Q: What does DFT-r2SCAN give for VMnRuGa [P4mm]?
A: The R at λ = 450 nm is 53 %, the R at λ = 550 nm is 55 %, the R at λ = 633 nm is 56 % and the R at λ = 650 nm is 55 %.

Q: What does r²SCAN+rVV10 give for LiYbBi [Pnma]?
A: The σ_abs/V for a small spherical nanoparticle in water at λ = 400–700 nm is 5.9 μm²/μm³ and the σ_abs/V for a small spherical nanoparticle in water at λ = 700–1350 nm is 3.6 μm²/μm³.

Task: estimate the DFT-r2SCAN result for Ni2Pd8Zn [C2/m].
Answer: PDOS(EF) of nickel 3d orbitals per eV per atom of Ni 0.95, PDOS(EF) of palladium 4d orbitals per eV per atom of Pd 0.68 and PDOS(EF) of zinc 3d orbitals per eV per atom of Zn 0.008

Task: estimate the r²SCAN+U result for BaLaMnSnO6 [Cm].
Answer: calculated band gap 0.87 eV